{"compound": "C₁₄H₁₇N₅OS₂Zn", "space_group": "P-1, no. 2", "method": "r2SCAN+SOC", "SOC-induced valence-band spin splitting [meV]": 0.00, "k-linear spin-splitting coefficient of the valence band [eV Å]": 0.00, "spin splitting ΔCB [meV]": 0.00, "conduction-band spin-splitting coefficient α [eV Å]": 0.00}
{"compound": "indium neptunium tin chloride (InNpSnCl₆)", "space_group": "P-31c, no. 163", "method": "r2SCAN+rVV10", "me* (DOS) [m₀]": 13, "Nc at room temperature [cm⁻³]": 1.2e+21, "gap to the next-higher conduction band in the same spin channel [eV]": 0.00, "E_CBM(opposite spin) − E_CBM [eV]": 0.60, "effective mass of holes [m₀]": 37, "hole density-of-states effective mass [m₀]": 12}
{"compound": "Sr-Au-Sn compound Sr₂AuSn", "space_group": "P4/mmm, no. 123", "method": "DFT-r2SCAN", "minimum strontium–gold bond distance d_min [Å]": 3.42, "minimum strontium–tin bond distance d_min [Å]": 3.42}
{"compound": "GaSiTe4", "space_group": "I-4", "method": "r2SCAN+rVV10", "average net Bader charge per Ga atom [e]": 0.63, "average net Bader charge per Si atom [e]": 0.81, "average net Bader charge per Te atom [e]": -0.36}
{"compound": "Ba3OTe2", "space_group": "Pnma", "method": "r2SCAN+rVV10", "pressure derivative of the band gap [meV/GPa]": -28.2, "computed band gap volume deformation potential [eV]": 0.89, "computed rate of change of the minimum vertical gap with the natural logarithm of volume [eV]": 0.89, "hydrostatic bulk modulus [GPa]": 31.7}
{"compound": "La₅Si₂B₈", "space_group": "P4/mbm, no. 127", "method": "DFT-r2SCAN", "reflectivity (450 nm) [%]": 39, "reflectivity (550 nm) [%]": 46, "reflectivity (633 nm) [%]": 42, "reflectivity (650 nm) [%]": 42}
{"compound": "C₁₆H₂₀Cl₂CuN₄O₁₀", "space_group": "P-1, no. 2", "method": "r2SCAN+rVV10", "pressure derivative of the band gap [meV/GPa]": -6.0, "computed band gap volume deformation potential [eV]": 0.10, "computed rate of change of the minimum vertical gap with the natural logarithm of volume [eV]": 0.04, "hydrostatic bulk modulus [GPa]": 16.9}
{"compound": "Zr-Nb compound ZrNb₅", "space_group": "Cmmm, no. 65", "method": "DFT-r2SCAN", "computed bandgap [eV]": 0.00}
{"compound": "Te2O3F3", "space_group": "R-3", "method": "r2SCAN+rVV10 shifted to the HSE06 gap", "RI at 589 nm (polarization ⊥ c)": 1.97, "refractive index for 589 nm light polarised parallel to the c-axis": 1.84}
{"compound": "MgZr2Pt9", "space_group": "P4/mmm", "method": "DFT-r2SCAN", "resistivity–mean free path product along the worst axis [×10⁻¹⁶ Ω m²]": 19.6}
{"compound": "Hf-Pt-Zn compound Hf₂Pt₄Zn₃", "space_group": "C2/m, no. 12", "method": "DFT-r2SCAN", "atomic volume [Å³ per atom]": 15.8}
{"compound": "Tl₃AsSeS₃", "space_group": "P6₃, no. 173", "method": "r2SCAN+rVV10", "minimum arsenic–sulfur bond distance d_min [Å]": 2.17, "minimum arsenic–selenium bond distance d_min [Å]": 2.33, "minimum thallium–sulfur bond distance d_min [Å]": 3.01}
{"compound": "Ag-Zn-Ga compound Ag₃Zn₄Ga", "space_group": "P4/mmm, no. 123", "method": "DFT-r2SCAN", "atomic volume [Å³ per atom]": 15.7}
{"compound": "Sr-Ni-Ru-Ga compound SrNi₂RuGa₄", "space_group": "R-3m, no. 166", "method": "DFT-r2SCAN", "Ga 4p electron count per atom (filled states)": 2.3, "occupied Ga 4p band centre relative to EF [eV]": -3.35}
{"compound": "Y₆Bi₂Sb₃Te", "space_group": "C2/m, no. 12", "method": "r2SCAN+rVV10", "average net Bader charge per Y atom [e]": 1.72, "average net Bader charge per Bi atom [e]": -1.71, "average net Bader charge per Sb atom [e]": -1.82, "average net Bader charge per Te atom [e]": -1.46}
{"compound": "YCoBN", "space_group": "P4/nmm, no. 129", "method": "DFT-r2SCAN", "modulus of rigidity (G) [GPa]": 119, "Young's modulus E [GPa]": 300, "Poisson's coefficient ν": 0.26, "ρ [g cm⁻³]": 6.40, "hydrostatic bulk modulus [GPa]": 207, "universal anisotropy index A^U": 0.15}